With DFT-r2SCAN, we obtain for an O atom (bonded to 3 In and 1 Ga; 3.86 Å from the defect) at an O vacancy (charge +2; the missing O was bonded to 2 In and 1 Zn; nearest metals Zn at 1.9 Å, In at 2.2 Å, In at 2.3 Å, In at 3.2 Å and In at 3.5 Å) in amorphous indium gallium zinc oxide with an atomic ratio of In:Ga:Zn = 10:1:1 (remark: not checked against measurements; a learned potential made the glass; without the cell's charged background, about 0.2 eV higher per unit of positive charge; with the core hole its sign may differ) an initial-state chemical shift of the O 1s binding energy from its mean in the defect-free film of 1.07 eV and an initial-state contribution to the O 1s binding energy shift, referenced to the same atom with no defect present of 0.60 eV.